First-principles data

rev-vdW-DF2//r2SCAN+rVV10 run on aniline adsorbed on α-cristobalite SiO2(101) with 4.9 single silanols per nm², non-dissociative adsorption, θ = 0.61 nm⁻² (remark: the same calculation in r2SCAN+rVV10 missed its lab check) finished: adsorption energy (negative if bound) = -0.77 eV
vdW-DF2 run on NbCl5 on clean TiN(100), non-dissociative adsorption, θ = 0.86 nm⁻² (remark: the same calculation in r2SCAN+rVV10 missed its lab check) finished: adsorption energy (negative if bound) = -4.00 eV
RPBE-D3//r2SCAN+rVV10 run on ZrCl4 adsorbate on Si(111) with a complete Si–H termination layer, non-dissociative adsorption, θ = 0.87 nm⁻² (remark: not checked against measurements) finished: adsorption energy (negative if bound) = -0.39 eV
RPBE-D3//r2SCAN+rVV10 run on adsorbed CO2 on amorphous HfO2 at an OH coverage of 6.7 groups per nm², non-dissociative adsorption, θ = 0.84 nm⁻² (remark: not checked against measurements; one small patch, and a learned potential made the glass; at best metastable, as a reacted form is lower in r2SCAN+rVV10) finished: adsorption energy (negative if bound) = -0.39 eV
vdW-DF2 run on DMAS on bare Mo(110), non-dissociative adsorption, θ = 0.89 nm⁻² (remark: the same calculation in r2SCAN+rVV10 missed its lab check; at best metastable, as a reacted form is lower in r2SCAN+rVV10) finished: adsorption energy (negative if bound) = -1.75 eV
ωB97M-V//r2SCAN+rVV10 run on SiH4* on rutile TiO2(110) fluorinated with 5.2 on-top and 5.2 bridging F per nm², non-dissociative adsorption, θ = 0.87 nm⁻² (remark: not checked against measurements; depends on the slab's thickness; the surface is metastable, as it has a lower form; at best metastable, as a reacted form is lower in r2SCAN+rVV10) finished: adsorption energy (negative if bound) = -0.20 eV
RPBE-D3//r2SCAN+rVV10 run on C2H6 on clean β-Ga2O3(010), non-dissociative adsorption, θ = 0.73 nm⁻² (remark: the surface is metastable, as it has a lower form) finished: adsorption energy (negative if bound) = -0.34 eV
rev-vdW-DF2//r2SCAN+rVV10 run on Mo(NMe2)4 adsorbed on bare Cu2O(111), non-dissociative adsorption, θ = 0.81 nm⁻² (remark: not checked against measurements; partly dissociated, with a bond stretched by over 18%) finished: adsorption energy (negative if bound) = -2.56 eV
r2SCAN+rVV10 run on HfCp(NMe2)3 adsorbed on bare MgO(100), non-dissociative adsorption, θ = 0.71 nm⁻² (remark: not checked against measurements) finished: adsorption energy (negative if bound) = -0.95 eV
rev-vdW-DF2//r2SCAN+rVV10 run on SiMe3(OMe) adsorbed on hydroxylated α-Al2O3(0001), with 15.3 bridging OH per nm², coverage 0.73 per nm², intact (remark: not checked against measurements) finished: adsorption energy (negative if bound) = -0.66 eV
vdW-DF2 run on Cl adatom on a bare Re(0001) slab, θ = 0.95 nm⁻² (remark: the same calculation in r2SCAN+rVV10 missed its lab check) finished: adsorption energy (negative if bound) = -3.29 eV, E_ad referenced to 0.5 Cl2 = -2.16 eV
r2SCAN+rVV10 run on InMe3 adsorbed on β-Si3N4(0001) with 6.0 OH and 6.0 NH per nm², coverage 0.67 per nm², intact (remark: not checked against measurements; the surface is metastable, as it has a lower form) finished: adsorption energy (negative if bound) = -0.81 eV
RPBE-D3//r2SCAN+rVV10 run on H2O on hydroxylated SrO-terminated tetragonal SrTiO3(001) with 3.3 μ2-OH (Sr–OH–Sr) and 3.3 lattice OH per nm², non-dissociative adsorption, θ = 0.83 nm⁻² (remark: not checked against measurements; the real surface's reconstruction is left out; the surface is metastable, as it has a lower form) finished: adsorption energy (negative if bound) = -0.77 eV
r2SCAN+rVV10//rev-vdW-DF2 run on adsorbed cyclo-CH(CH2CH3)CH2CH2CH2CH2CH2 on the (10-11) surface of ruthenium (remark: the same calculation in rev-vdW-DF2 missed its lab check) finished: adsorption energy E_ads (negative = bound) = -1.20 eV, formation energy (reference species: CH4(g), H2(g)) = 4.50 eV
r2SCAN+rVV10//rev-vdW-DF2 run on W(110) with adsorbed WF3 (remark: the same calculation in rev-vdW-DF2 missed its lab check) finished: adsorption energy E_ads (negative = bound) = -5.61 eV, formation energy relative to W(s), HF(g) and H2(g) = -3.50 eV
RPBE//rev-vdW-DF2 run on NiF2 adsorbed on Ni/Si-terminated NiSi(010) (axes b < a < c) (remark: the same calculation in rev-vdW-DF2 missed its lab check; some starts fell apart, so it may be short-lived) finished: adsorption energy E_ads (negative = bound) = -2.33 eV, formation energy relative to Ni(s), HF(g) and H2(g) = -0.28 eV
r2SCAN+rVV10//rev-vdW-DF2 run on Al(CH3)2Cl adsorbed on Al-terminated γ-TiAl(110) precovered with 8.8 Cl per nm², supercell area of 1.37 nm² (remark: the same calculation in rev-vdW-DF2 missed its lab check on clean surfaces; the surface itself rearranges; the layer rearranges into a lower form than its reference; an adsorbed state may be short-lived; the search may have missed a lower arrangement of the layer; may include a further rebuilding of the surface; the layer is metastable; the slab's lower magnetic state isn't used) finished: adsorption energy E_ads (negative = bound) = -0.39 eV
optB88-vdW//rev-vdW-DF2 run on SiI3N(CH3)2 on Si-terminated NbSi2(10-12) (remark: the same calculation in rev-vdW-DF2 missed its lab check) finished: adsorption energy E_ads (negative = bound) = -1.10 eV, formation energy, gas references CH4, NH3, SiH4, HI and H2 = -1.87 eV
r2SCAN+rVV10 run on AsH3 adsorbed on Cl-terminated Ge(100)-(2×1) with one Cl per dimer atom, non-dissociative adsorption, θ = 0.78 nm⁻² (remark: not checked against measurements) finished: adsorption energy (negative if bound) = -0.16 eV
RPA@PBEsol//r2SCAN+rVV10 run on atomic F adsorbed on bare Pt(111), coverage 0.94 per nm² (remark: not checked against measurements) finished: adsorption energy (negative if bound) = -2.25 eV
r2SCAN+rVV10//rev-vdW-DF2 run on SiH4 adsorbed on the Cl-precovered (8.5 nm⁻²), Co/Si-terminated CoSi(100) surface, supercell area of 1.17 nm² (remark: the same calculation in rev-vdW-DF2 missed its lab check on clean surfaces; the surface itself rearranges; the slab's lower magnetic state isn't used) finished: adsorption energy E_ads (negative = bound) = -0.19 eV
RPBE//rev-vdW-DF2 run on TaF5 on Si-terminated TaSi2(10-12) (remark: the same calculation in rev-vdW-DF2 missed its lab check) finished: adsorption energy E_ads (negative = bound) = 0.06 eV, formation energy relative to Ta(s), HF(g) and H2(g) = -5.20 eV
r2SCAN+rVV10 run on EtOH adsorbed on bare AlN(10-10), coverage 1.08 per nm², intact (remark: not checked against measurements; at best metastable, as a reacted form is lower in r2SCAN+rVV10) finished: adsorption energy (negative if bound) = -1.75 eV
RPBE-D3//r2SCAN+rVV10 run on EtSH adsorbed on bare wurtzite ZnO(10-10), coverage 0.75 per nm², intact (remark: not checked against measurements; at best metastable, as a reacted form is lower in r2SCAN+rVV10) finished: adsorption energy (negative if bound) = -1.18 eV
rev-vdW-DF2 run on SiF3N(CH3)2 on Si-terminated Mo3Si(110) (remark: this method missed its lab check) finished: adsorption energy E_ads (negative = bound) = -0.59 eV, formation energy, gas references CH4, NH3, SiH4, HF and H2 = -3.16 eV
rev-vdW-DF2//r2SCAN+rVV10 run on AlMe3 adsorbed on GaN(0001), with OH on three in four of the top Ga atoms and H2O on the rest, coverage 0.95 per nm², intact (remark: not checked against measurements; the slab has an unscreened polarization field; counts from the monomer, though the vapour can be largely dimers; the surface is metastable, as it has a lower form; at best metastable, as a reacted form is lower in r2SCAN+rVV10) finished: adsorption energy (negative if bound) = -1.08 eV
HSE06-D3//r2SCAN+rVV10 run on InMe3 adsorbed on Si0.5Ge0.5(100)-(2×1), with one Cl on each dimer atom, non-dissociative adsorption, θ = 0.82 nm⁻² (remark: not checked against measurements; partly dissociated, with a bond stretched by over 18%; one random arrangement of the alloy; at best metastable, as a reacted form is lower in r2SCAN+rVV10; a bond of the surface opens) finished: adsorption energy (negative if bound) = -0.55 eV
RPBE//rev-vdW-DF2 run on N2 adsorbed on Si-terminated tetragonal MoSi2(112) precovered with 16.9 Si per nm², 1.24 nm² cell (remark: the same calculation in rev-vdW-DF2 missed its lab check on clean surfaces; the surface itself rearranges; the layer rearranges into a lower form than its reference; the layer has a lower arrangement that the search missed) finished: adsorption energy E_ads (negative = bound) = 0.07 eV, adsorption energy relative to that on the clean surface (positive = destabilized) = 0.01 eV
RPBE//rev-vdW-DF2 run on CH3NH2 adsorbed on Al-terminated Al3Ti(110) (remark: the same calculation in rev-vdW-DF2 missed its lab check) finished: adsorption energy E_ads (negative = bound) = -0.58 eV, ΔE_f (vs. CH4(g), NH3(g), H2(g)) = 0.58 eV
RPBE//rev-vdW-DF2 run on Cu(111) with adsorbed HI (remark: the same calculation in rev-vdW-DF2 missed its lab check) finished: adsorption energy E_ads (negative = bound) = 0.16 eV
optB88-vdW run on clean C54-TiSi2(001) with adsorbed SO2, non-dissociative adsorption, θ = 0.64 nm⁻² (remark: not checked against measurements; the thin slab distorts; the surface is metastable, as it has a lower form; at best metastable, as a reacted form is lower in r2SCAN+rVV10) finished: adsorption energy (negative if bound) = -3.25 eV
optB88-vdW//rev-vdW-DF2 run on AlH2(N(CH3)2) adsorbed on Al-terminated θ-CuAl2(001) (remark: the same calculation in rev-vdW-DF2 missed its lab check; some starts fell apart, so it may be short-lived) finished: adsorption energy E_ads (negative = bound) = -2.31 eV, formation energy w.r.t. Al(s) + CH4(g) + NH3(g) + H2(g) = -0.15 eV